| crystal | case | theory | remark | ion-clamped dielectric constant perpendicular to c | optical dielectric constant along the c-axis |
|---|---|---|---|---|---|
| wurtzite ZnO alloyed with Li and Y at 8.33% and 8.33% of the cation sites, respectively | σ = 0, single SQS configuration, Zn40Li4Y4O48 | PBEsol | the same calculation in r2SCAN+rVV10 missed its lab check | 4.71 | 4.75 |